{"formula": "β-Si3N4", "sg": "P6_3/m", "case": "oxygen interstitial (O_i), charge +1, spin 1/2, about C1 symmetry, nucleus: O with 1 N at 1.30 Å and 1 Si at 1.66 Å, part of the defect, 1.3 Å from the atom with the most spin", "xc": "HSE06 hybrid DFT", "¹⁷O A_iso [MHz]": -51.5, "¹⁷O anisotropic HFCC A_aniso (A∥ = A_iso + 2A_aniso) [MHz]": -40.6, "eQV_zz/h at the ¹⁷O nucleus [MHz]": -11.7, "asymmetry parameter η": 0.88, "integrated spin magnetization in the atom's Voronoi volume [electrons]": 0.217, "l = 0 projected spin population in the atom's PAW sphere [electrons]": 0.007}